{"formula": "rutile (titanium(IV) oxide)", "case": "F_{O}-F_{O}, charge 0, spin 1, about C2 symmetry, nucleus: Ti with 6 O at 2.00 to 2.03 Å, with the most spin, mean of 2 alike", "xc": "HSE06", "remark": "hardly checked against measurements for such a metal; much of the isotropic part may be the PAW potential's error; the orbital term is left out, and may be large", "principal value of A(⁴⁷Ti) with the smallest magnitude [MHz]": 5.28, "intermediate-magnitude principal value of the ⁴⁷Ti hyperfine tensor [MHz]": 10.8, "⁴⁷Ti principal hyperfine coupling constant (largest in magnitude) [MHz]": 27.9, "core correction A1c to the isotropic ⁴⁷Ti HFCC [MHz]": 23.9}